First-principles data

LAK on r2SCAN geometries predicts that an In atom (bonded to 5 O; 3.14 Å from the defect) at interstitial H (charge -1; as a hydroxyl; nearest metals In at 2.5 Å, In at 2.6 Å, In at 2.8 Å, In at 2.8 Å and In at 3.0 Å) in amorphous In2O3 (remark: such values missed their lab check, which had only other elements; a learned potential made the glass; it may ionize in a larger cell; metals trap two of the electrons, and in HSE06 such forms are almost never as stable as charge +1; includes a lasting rearrangement of the glass) has a quadrupole coupling constant C_Q of ¹¹⁵In of -227 MHz.
rev-vdW-DF2 with HSE06 band edges predicts that Au_Ti in macedonite (lead titanate) (using elemental reference phases for the atomic chemical potentials) (remark: not checked against measurements) has an E_form (E_F at midgap) of 9.11 eV and a most stable charge state with the Fermi level at midgap of -3 e.
HSE predicts that O interstitial near the amorphous HfO2/amorphous In2O3 interface (3.0 Å into amorphous HfO2 from interface 2, bonded to 3 Hf + 1 O at charge 0 and to 3 Hf at charge -2, E_F at the VBM of amorphous In2O3, relative to O2 molecules) (remark: one site in one model; not checked against measurements) has a defect formation energy in charge state 0 of 0.71 eV, a defect formation energy in charge state -1 of 2.92 eV and a defect formation energy in charge state -2 of 4.28 eV.
r²SCAN gives an O atom (bonded to 1 Ga and 3 Zn; to 1 Ga and 2 Zn without the defect; 3.37 Å from the defect) at an O vacancy with one H 3.9 Å away (charge -1; as H on metal; the missing O was bonded to 1 Ga and 3 Zn; the metals nearest to the vacant site are Ga at 1.6 Å, Zn at 1.6 Å, Ga at 2.0 Å, Ga at 3.2 Å and Ga at 3.3 Å) in amorphous phase of In-Ga-Zn-O with 1:3:2 cation stoichiometry (remark: such values missed their lab check; a learned potential made the glass; it may ionize in a larger cell; metals trap two of the electrons, and in HSE06 such forms are almost never as stable as charge +1) a ¹⁷O NMR quadrupolar coupling parameter C_Q of -4.07 MHz and an EFG tensor asymmetry of 0.36.
PBEsol on HSE06 geometries gives the Li_Ga–Li_i center in hexagonal gallium nitride (charge +1, spin 1, about Cs symmetry, nucleus: Li with 3 N at 1.96 to 2.04 Å, 1 Li at 2.09 Å and 4 Ga at 2.43 to 2.63 Å, part of the defect, 1.96 Å from the atom with the most spin) a ⁷Li isotropic hyperfine coupling constant of 1.53 MHz, an axial component b of the ⁷Li hyperfine tensor (A∥ = A_iso + 2b) of 1.24 MHz, a ⁷Li quadrupolar coupling constant C_Q of -0.24 MHz and a Voronoi atomic spin population ρ of 0.019 electrons.
rev-vdW-DF2//r2SCAN+rVV10 gives the etch step (*O)2Si(OH)2 + HF(g) + HF(g) → (*O)2SiF(OH) + HF(g) + H2O(g) (HF replacing OH, with a second HF as the proton's relay) on a-SiO2, surface OH number density = 4.1 per nm² (one Si at the site coordinated before the step to O at 1.60, 1.63, 1.64 and 1.64 Å, 1.45 nm² simulation cell) (remark: r2SCAN+rVV10 missed its lab check on barriers; a higher saddle may lie on the way; one patch of a glass that a learned potential made; one site of one small amorphous model; the surface is metastable, as it has a lower form) an intrinsic barrier from the adsorbed state of 0.81 eV, a saddle-point energy relative to the separated reactants of -0.44 eV, a backward barrier from the adsorbed product state of 0.50 eV and a largest cumulative energy rise from any state to a later one on the reaction and desorption pathway of 1.12 eV.
detailed balance with unit sticking on optB88-vdW//rev-vdW-DF2 predicts that NO adsorbed on the (10-11) facet of Ni2Al3 with Al as the terminating layer (remark: the same calculation in rev-vdW-DF2 missed its lab check on binding energies) has a log₁₀ of the desorption rate coefficient in s⁻¹ at 200 °C of -28.2, a log₁₀ of the desorption rate coefficient in s⁻¹ at 300 °C of -20.3 and a log₁₀ of the desorption rate coefficient in s⁻¹ at 400 °C of -14.7.
rev-vdW-DF2 gives CHCHCCHO* + O* → CHCHCCO* + OH* on Ir(100) (remark: not checked against measurements) a reaction energy relative to isolated adsorbed species, without coadsorbate interactions of 0.04 eV.
ωB97X-D3(BJ) gives the gas-phase protolysis transition state [SnCl4···CH3CH(CH3)OH]‡ leading to Sn(CH3CH(CH3)O)Cl3 + HCl (S = 0 pathway) a length of the breaking Sn–Cl bond of 2.87 Å, a Mayer bond order of the breaking Sn–Cl bond of 0.38, a length of the breaking H–O bond of 1.34 Å, a Mayer bond order of the breaking H–O bond of 0.26, a r_Sn–O (forming bond) of 1.99 Å and a forming-bond Sn-O Mayer BO of 0.71.
optB88-vdW//rev-vdW-DF2 predicts that the reaction Ru(acac)2(CO)2(g) + 2 SiH4(g) → Ru(s) + 2 SiH3OC(CH3)(CHC(CH3)(O))(g) + CHCOH(g) + 1/2 O2(g) (acac: acetylacetonate) (remark: this method missed its lab check, putting depositions too far uphill) has a ΔE_elec of reaction of 4.03 eV, a ΔG_rxn (200 °C, each gas at 1 bar) of 3.49 eV, a ΔG_rxn (300 °C, each gas at 1 bar) of 3.36 eV and a ΔG_rxn (400 °C, each gas at 1 bar) of 3.23 eV.
r²SCAN predicts that an O vacancy holding one H in amorphous In-W-Zn oxide (In:W:Zn = 3:1:2) (charge 0, with H bonded to Zn at 1.86 Å, In at 1.89 Å, and 2.53 Å from the nearest O) (remark: a learned potential made the glass) has a Bader charge on H of -0.41 e.
harmonic transition-state theory on optB88-vdW//rev-vdW-DF2 gives the reaction Rh(acac)(CO)2* → Rh(CH3C(O)CHC(CH2)O)(CO)2* + H* on Rh(211) precovered with 11.2 B per nm² (1.78 nm² cell, acac: acetylacetonate) (remark: the same calculation in rev-vdW-DF2 missed its lab check on clean surfaces' barriers; may be too fast, as any rise to the separated fragments isn't counted) a log10 of the reaction probability per gas-surface collision at 300 °C of 0.0.
GGA-PBEsol gives Mn migration along the Σ9 (114)[1-10] symmetrical tilt grain boundary in fcc Cu (remark: the same calculation in r2SCAN missed its lab check) a ΔE_seg (reference: most stable solute site in bulk Cu, negative = segregation favored) of -0.19 eV.
r2SCAN+rVV10 predicts that the band of the antisymmetric deformation of CH3 bonded to C (mixed with the scissor of CH2 bonded to C and N; 4 modes per cell) at the reacting site before the step O-SiH2(NEt2)* + H2O → O-SiH2(OH)* + HNEt2 (earlier: SiH2(NEt2)2 binds at O-H and loses NEt2 as HNEt2) on amorphous InGaZnO4 surface carrying 6.9 × 10¹⁴ OH/cm² (cell area 1.2 nm²) (remark: such values missed their lab check in r2SCAN+rVV10; one small patch, and a learned potential made the glass) has a harmonic wavenumber of the lowest mode in the band of 1464 cm-1 and a maximum harmonic wavenumber among the band's modes of 1503 cm-1.
ωB97X-D3(BJ) gives gaseous SiI3CH3 a permanent dipole moment of 1.63 D.
PBE0-D3(BJ)/SMD//B3LYP-D4 predicts that Ge-Ge bond cleavage in Ge(GeH3)(OH)2-GeH3 (a cluster model of germanium) by HF2⁻ in aqueous solution (3 added explicit waters, c(etchant) = 1 mol/L, along the associative path) (remark: this method missed its lab check) has a free energy of intermediate 1 (adduct) at 25 °C with respect to the separated reactants of 39.1 kJ mol⁻¹, a Gibbs free energy of TS2 (Ge–Ge bond cleavage) relative to the separated reactants at 25 °C of 112.3 kJ mol⁻¹, a Gibbs free energy of the second intermediate (bond cleaved, new group on the central atom) relative to the separated reactants at 25 °C of 105.4 kJ mol⁻¹ and a ΔG(separated reactants → H-transfer TS3) at 25 °C of 108.7 kJ mol⁻¹.
r²SCAN gives Cd_Ga in monoclinic gallium oxide (gallium site having 6 oxygen neighbours, mean distance 2.00 Å, excess of spin-up over spin-down worth 1 μB at charge 0 and 0 μB at charge -1) (remark: the host also self-traps holes; such energies were too low in their lab check) a vertical photoionization energy for hole emission from charge state 0 of 1.08 eV.
DD-r2SCAN gives Mg_Ti in anatase titanium dioxide (net spin moment: 1 μB for charge +1, 0 μB for charge 0) (remark: the same atoms are lower as another defect; the host itself traps this carrier about as well) an E(+/0) - E_VBM of 1.02 eV and an E_CBM - E(+/0) of 2.95 eV.
PBEsol on HSE06 geometries predicts that the H_i–H_i center in zircon-type ZrSiO4 (charge +1, spin 1/2, about C1 symmetry, nucleus: O with 1 Si at 1.61 Å and 2 Zr at 2.16 to 2.21 Å, 2.16 Å from the atom with the most spin) (remark: this charge is never the stable one) has a ¹⁷O hyperfine coupling (A_xx + A_yy + A_zz)/3 of 1.73 MHz, an anisotropic part b of the ¹⁷O hyperfine interaction (A∥ = a_iso + 2b) of -1.23 MHz and a Voronoi atomic spin population ρ of 0.027 electrons.
r2SCAN-D4//ωB97X-D3(BJ) predicts that the gas-phase dissociation BMe2(SiMe3) → BMe2 + SiMe3 (remark: not checked against measurements) has a bond dissociation energy (BDE) at 0 K of 3.31 eV.
transition-state theory with Eckart tunneling on r2SCAN-D4//ωB97X-D3(BJ) gives the gas-phase protolysis MoCl2F4 + HCl → MoCl3F3 + HF (remark: the same calculation in ωB97M-V missed its lab check on rates) a log10 of the high-pressure-limit rate constant (cm³ molecule⁻¹ s⁻¹) at 100 °C of -24.6, a log10 of the high-pressure-limit rate constant (cm³ molecule⁻¹ s⁻¹) at 200 °C of -22.3, a log10 of the high-pressure-limit rate constant (cm³ molecule⁻¹ s⁻¹) at 300 °C of -20.7 and a log10 of the high-pressure-limit rate constant (cm³ molecule⁻¹ s⁻¹) at 400 °C of -19.6.
r²SCAN predicts that a freestanding 1.3-nm-thick (0001)-oriented thin film of tantalum nitride (TaN) in P-6m2 (thickness 9 atomic layers, two Ta-terminated surfaces, plus an ordered top-side N adlayer, areal density 6.7 at./nm², T = 300 K, I ∥ [11-20]) (remark: not checked against measurements; a slightly lower magnetic state may exist) has a ballistic-limit G/W (chemical potential shift Δμ = -0.2 eV) of 8.44 G₀/nm, a ballistic-limit G/W (chemical potential shift Δμ = -0.1 eV) of 8.22 G₀/nm, a ballistic-limit G/W (chemical potential shift Δμ = +0.1 eV) of 6.84 G₀/nm and a ballistic-limit G/W (chemical potential shift Δμ = +0.2 eV) of 6.31 G₀/nm.
r²SCAN gives Sb_C in zirconium carbide (ZrC) in Fm-3m (element-rich limits at μ_i = μ_i(pure element) or where a vacancy formation energy reaches zero, other compounds neglected) (remark: not checked against measurements) a dissolution energy of Sb from bulk Sb (Zr-rich) of 4.03 eV and a dissolution energy of Sb from bulk Sb (C-rich) of 5.17 eV.
HSE06 ΔSCF on r2SCAN+rVV10 geometries gives an F atom (bonded to 2 La of the surface) of reacted F2 (split into 2 × F (on La)) on hexagonal La2O3 with a bare (0001) surface (adsorbed at an areal density of 0.83/nm²) (remark: its lab check passed, but had no case like this; other products may be lower; a little less sure, as it converged slowly) a binding energy E_b of the fluorine 1s level with respect to the vacuum level of the surface without adsorbates (calibrated to one measured line) of 688.18 eV.
r²SCAN predicts that an O atom (bonded to 1 Ga and 3 Zn; 3.63 Å from the defect) at interstitial H (charge +1; as a hydroxyl; nearest metals Ga at 2.3 Å, Ga at 2.3 Å, Zn at 2.4 Å, Ga at 2.7 Å and Zn at 3.0 Å) in amorphous gallium-zinc oxide (1:1 Ga:Zn) (remark: not checked against measurements; a learned potential made the glass; includes a lasting rearrangement of the glass; without the cell's charged background, about 0.2 eV higher per unit of positive charge; with the core hole its sign may differ) has an O 1s XPS binding energy shift (initial-state approximation) referenced to the mean of all O sites in the defect-free film of 0.38 eV and an initial-state chemical shift of the O 1s XPS binding energy from the same atom's defect-free value of 0.13 eV.
r2SCAN+rVV10 gives a single indium adatom at an A-type step, with its square microfacet, on Ag(111) (remark: this method missed its lab check on metal adatoms) an atomic adsorption energy at the ascending step edge, relative to the free atom (negative if bound) of -3.104 eV.
optB88-vdW//rev-vdW-DF2 predicts that the decomposition of surface-bound Mo(CH2CHCHCH2)3 to surface-bound Mo(CH2CHCHCH2)2(CH2CHCCH2) and H on Mo(110) with 9.1 coadsorbed NH per nm² (surface cell area 1.75 nm²) (remark: the same calculation in rev-vdW-DF2 missed its lab check on clean surfaces' barriers; the layer has a lower arrangement that the search missed; any barrier to entering the layer is left out) has an energy of the activated complex relative to the reactant in the gas phase of -0.75 eV.
HSE gives Sb on Ge's site next to a vacancy of Ge in rutile GeO2 in P42/mnm (in its lowest form at each charge) (remark: the supercell may bias an open shell's anisotropy; not checked against measurements) a lowest principal value of the elastic dipole tensor for q = -2, E_F = E_VBM (positive = expansive) of 11.3 eV, a middle principal elastic dipole moment at charge -2, Fermi level at VBM (sign convention: positive expands the crystal) of 20.0 eV and a maximum principal elastic dipole, charge -2, E_F − E_VBM = 0 (positive for expansion) of 21.3 eV.
HSE gives an O vacancy with added H near the interface of amorphous Al2O3 on β-Ga2O3(-201) (3.1 Å into the amorphous Al2O3 from interface 1) (remark: one site in one model; a lower structure may be missing; the passivant doesn't stay bonded at the defect; not checked against measurements) an energy required to remove the H atom to a free neutral atom at fixed defect charge +2 of 0.33 eV.
r2SCAN on HSE06 geometries gives Co_Al in wurtzite aluminum nitride (charge -2, spin 1, about C1 symmetry, nucleus: N with 3 Al at 1.81 Å and 1 Co at 2.14 Å, 2.14 Å from the atom with the most spin) a ¹⁴N quadrupole coupling constant e²qQ/h of 0.50 MHz and a Voronoi atomic spin population ρ of 0.009 electrons.
r²SCAN predicts that an O atom (bonded to 2 In and 2 Zn; 3.25 Å from the defect) at an O vacancy (charge +2; the missing O was bonded to 3 In and 1 Zn; nearest metals In at 2.2 Å, Zn at 2.2 Å, In at 2.5 Å, In at 2.5 Å and Zn at 3.2 Å) in amorphous indium-zinc oxide (1:2 In:Zn) (remark: not checked against measurements; a learned potential made the glass; includes a lasting rearrangement of the glass; without the cell's charged background, about 0.2 eV higher per unit of positive charge; with the core hole its sign may differ) has an O 1s XPS binding energy shift (initial-state approximation) referenced to the mean of all O sites in the defect-free film of 0.06 eV and an initial-state chemical shift of the O 1s XPS binding energy from the same atom's defect-free value of 0.12 eV.
ωB97X-D3(BJ) predicts that the exit-channel complex of the protolysis TiH3I(g) + H2(g) → TiH4(g) + HI(g) (calculated as a singlet) has a length of the Ti–I bond that is cleaved in the reaction of 2.77 Å, a Mayer bond order (MBO) of the Ti–I bond cleaved during the reaction of 0.51, an internuclear distance R(H-H) of the bond that undergoes scission of 3.62 Å, a Mayer bond index of the scissile H–H bond of 0.00, a distance between the Ti and H atoms that become bonded in the reaction of 1.71 Å and a titanium-hydrogen bond order from Mayer analysis for the bond that the reaction forms of 0.96.